formula & symmetry & system & functional & avg. distance from Ge to its 2 NNs [Å] & avg. distance from Sn to its 2 NNs [Å] \\
\hline
ordered AgAuSn₀.₅Ge₀.₅O₂ & C2, No. 5 & 1/1 superlattice & DFT-r2SCAN & 1.916 & 2.123 \\